Simulation summary

[r2SCAN+rVV10] free-standing ZrO2 slab (parent phase: monoclinic P21/c, orientation: (-111), cation layers: 5), double-sided HCl adsorption, 3 per side per 44 Å² cell (remark: not checked against measurements): surface excess stress parallel to the cell edge of length 6.76 Å (positive values indicate tension) = -2.63 N/m, transverse surface stress (90° to the 6.76 Å cell axis, tensile > 0) = -2.67 N/m, surface shear stress magnitude along the 6.76 Å cell vector = 0.43 N/m